First-principles data

Compound; Symmetry; Theory; Formation energy [eV per atom]
CuGa7As6Te2; P-4m2; r²SCAN; -0.4
WTeO6; P21/c; r2SCAN+rVV10; -1.6
SmLuO3; Pnma; r²SCAN; -3.8
ordered Ga1.875Al0.125MoO6; Fmm2; r2SCANh; -2.0
NaMnVO4; Pnma; r2SCAN+U; -2.3
Mg3Ag7In2; I4/mmm; r²SCAN; -0.1
CaMg2Ga4; C2/c; r²SCAN; -0.3
Ba2CaTi3O9; P4/mmm; r2SCAN+rVV10; -3.5
Pt7Ag4; R-3m; r²SCAN; 0.0
BaTbAgTe3; Cmcm; r2SCANh; -1.6
Cu2GaS3; Cc; r²SCAN; -0.6
Pr3NbO4Cl6; P63/m; r2SCAN+rVV10; -3.0